NH₂/NH-terminated β-Si₃N₄(0001) with 6.0 NH₂ nm⁻² and 6.0 NH nm⁻², Cl atom (in Cl3Hf; bonded to Hf; accepting an H bond from N; one of 2 alike) of the adsorbed product of the step N-H* + HfCl4 → N-HfCl3* + HCl, coverage 0.67 per nm² by HSE06 ΔSCF on r2SCAN+rVV10 geometries (remark: not checked against measurements; the product may have lower forms) => Cl 2p3/2 binding energy shift relative to Cl bonded to Hf in gas-phase HfCl₄ -4.58 eV